{"compound": "Pt₄Ni₅(110)", "space_group": "C2/m", "system": "13.3 Å slab", "method": "HSE06", "magnetic moment [μB per atom]": 0.8}